r2SCAN, from the Fermi surface gives CaCo₂Si₂ (calcium cobalt silicide) (I4/mmm) a mean plasma frequency of 4.15 eV.
HSE06 predicts that BaTeSe3 (Pnma) has a theoretical band gap of 0.00 eV.
HSE06 gives KCuS (potassium copper sulfide) (Pnma) a theoretical least direct gap of 3.00 eV.
r2SCAN+rVV10 predicts that YCdAsSe (P3m1) has a net moment of 0.00 μB/atom.
r2SCAN predicts that BaSiBO₄F (Cc) has a volume of 12.2 Å³/atom.
r2SCAN gives CdIn3GeN5 (C2221) a net moment of 0.00 μB/atom.
r2SCAN gives MgHf₂B₃ (magnesium hafnium boride) (P-3m1) a net moment of 0.00 μB/atom.
r2SCAN predicts that Na8GdGa6Ge5O24(CH4)(BH4) (P2) has a bulk modulus of 34 GPa.